DFT results

* Sc5As4S in I4/mmm: PET-OMat-S (machine-learned potential) average volume per atom 20.1 Å³/atom
* InSH in #187: r2SCAN average volume per atom 14.5 Å³/atom
* C6H4Br2S in #14, at 1.5 GPa: SG4 theoretical energy band gap 2.56 eV
* Cs2BaPb2Te4 in #12: r2SCAN electron effective mass m* 0.30 m0
* Ta3ZrW2C3 in #156: WC DOS near EF (about ±0.2 eV) 0.461 states/eV per atom
* Ru8Cu in #139: r2SCAN elastic stiffness constant C33 477.2 GPa, elastic stiffness constant C44 223.3 GPa, Voigt-Reuss-Hill Poisson ratio ν_VRH 0.259, speed of sound (longitudinal, polycrystalline) 6.644 km s⁻¹, polycrystalline transverse sound velocity 3.791 km s⁻¹, θD from elastic constants 528.1 K
* PdCo2Pt5Ni2 in P2/m, +2% uniaxial strain along [100]: vdW-DF2 DOS near EF (about ±0.2 eV) 1.229 states/eV per atom, DOS spin polarization near EF -47.34 %, largest atomic spin magnetic moment 1.825 μB
* Sc4Bi3Se in #65, Cmmm atomic arrangement: PBEsol average volume per atom 24.6 Å³/atom